{"formula": "ordered VSe0.75S1.25", "sg": "#8", "xc": "MACE-MPA-0 (machine-learned potential)", "remark": "doubtful: it includes the strain energy of another functional's geometry", "formation energy [eV atom⁻¹]": -0.78}
{"formula": "Pd4AuSn", "sg": "#12", "xc": "OFR2", "remark": "doubtful: it includes the strain energy of another functional's geometry", "formation energy [eV atom⁻¹]": -0.33}